DFT results

monoclinic CrTi3Se6S2 in C2/m, orbitals: Cr S Se Ti | r2SCAN+rVV10 | relative contribution of chromium s orbitals to the Fermi-level density of states of an unsupported layer: 0.00 % | relative Cr d orbital weight at the Fermi energy of a free-standing single layer: 14 % | relative contribution of sulfur s orbitals to the Fermi-level density of states of an unsupported layer: 0.00 % | proportion of sulfur p states in the Fermi-level density of states of the isolated monolayer: 13 % | relative contribution of selenium s orbitals to the Fermi-level density of states of an unsupported layer: 1 % | proportion of selenium p states in the Fermi-level density of states of the isolated monolayer: 50 %